Task: estimate the r2SCAN meta-GGA result for interstitial Br in Ta2N (P-31m) (under 1 bar each of HBr and H2, if no compound forms) (remark: not checked against measurements; the lowest interstitial has a host atom off its site, which may take a high barrier to reach; in the undisturbed crystal it would dissolve less, bind to vacancies more strongly and perhaps move faster; the small cell strains the interstitial, raising its energy).
Answer: log₁₀ solubility of Br (Br/host atomic ratio) at 100 °C -115.8, log₁₀ solubility of Br (Br/host atomic ratio) at 400 °C -66.6 and log₁₀ solubility of Br (Br/host atomic ratio) at 800 °C -43.7

Task: estimate the r2SCAN meta-GGA result for a Br interstitial defect in TiSi (Pnma) (Br takes a site of Si and pushes that atom out, under 1 bar each of HBr and H2, if no compound forms) (remark: not checked against measurements; the lowest interstitial has a host atom off its site, which may take a high barrier to reach; in the undisturbed crystal it would dissolve less, bind to vacancies more strongly and perhaps move faster; the small cell strains the interstitial, raising its energy).
Answer: log₁₀ solubility of Br (Br/host atomic ratio) at 100 °C -101.5, log₁₀ solubility of Br (Br/host atomic ratio) at 400 °C -58.6 and log₁₀ solubility of Br (Br/host atomic ratio) at 800 °C -38.6

Task: estimate the RPBE on rescaled r2SCAN geometries result for interstitial Br in Pt (Fm-3m) (under 1 bar of Br2, if no compound forms) (remark: not checked against measurements; run without spin, though r2SCAN would give the crystal moments; the small cell strains the interstitial, raising its energy).
Answer: log₁₀ solubility of Br (Br/host atomic ratio) at 100 °C -94.3, log₁₀ solubility of Br (Br/host atomic ratio) at 400 °C -54.5 and log₁₀ solubility of Br (Br/host atomic ratio) at 800 °C -36.0